[r²SCAN] orthorhombic Ga3AuLa4 (Pmm2): spectral width of the hyperbolic regime = 0.00 eV, avg. Im ε_inter for λ from 800 to 2500 nm = 33
[r²SCAN] trigonal Al2Pd2Mg (P-3m1): bare Drude plasma energy = 6.72 eV, lowest volume plasmon energy E_p = 15.64 eV, localised surface plasmon Q factor (−ε_1/ε_2) for 633 nm light = 0.74, solar absorptance at zero transmittance = 33 %, T_lum (film thickness 10 nm) = 47 %, spectral width of the hyperbolic regime = 0.00 eV
[r2SCAN shifted to the HSE06 gap] monoclinic NaGeS2 (P2/m): refractive index along c* at a wavelength of 589 nm = 2.26, a-axis refractive index at 589 nm = 2.33, n_b(589 nm) = 2.40
[HSE06] triclinic C5H7I3N2 (P-1): theoretical band gap = 2.3 eV